Crystal; System; Functional; Remark; Shortest bond length Hf-O [Å]; Longest bond length Hf-O [Å]; Shortest bond length Hf-F [Å]; Longest bond length Hf-F [Å]; Bond length Hf-O (to the adsorbate) [Å]
fluorinated (1̄11) facet of m-HfO₂ (θ_F = 18.3 nm⁻²); "surface Hf atom (bonded to 3 O and 4 F, and to O of the adsorbate; 2.1 Å below the adsorbate-free surface's top heavy atom) beside intact adsorbed EtCOOH, adsorbate coverage of 0.76 per nm²"; r2SCAN+rVV10; "the surface is metastable, as it has a lower form; a bond of the surface opens"; 1.96; 2.31; 2.05; 2.41; 2.17